First-principles data

Q: What does r2SCAN give for Mo2Se3Te in P-3m1?
A: The hole eff. mass (directional harmonic avg.) is 1.456 m₀.